At the PBEsol level, B2 AlCo (space group Pm-3m) (remark: doubtful: the cell and its end members may not have kept one structure) shows an alloy formation energy referenced to the Fm-3m phases of aluminum and cobalt of -639.3 meV atom⁻¹.